DFT results

compound & space group & case & functional & D(E) averaged from about 0.4 eV below to about 0.4 eV above E$_F$ [states/eV per atom] \\
\hline
Sc$_4$BiTe$_3$ & I4/mmm, #139 & In atom occupying a Bi lattice site (InBi), 1 in 4 & r2SCAN & 0.642 \\
RuCuAl$_4$ & I4/mmm, #139 & neutral Al-on-Ru antisite (AlRu), 24-atom cell & vdW-DF-cx & 0.396 \\
HfZr$_2$PtAu$_2$Al$_3$ & Amm2, #38 & In atom occupying an Au lattice site (InAu), 1 in 8 & PBEsol & 0.405 \\
Mg$_4$Cu$_5$Zn & P4/mmm, #123 & neutral Mg-site vacancy (VMg) (8-fold site), 40-atom cell & r2SCAN & 0.291 \\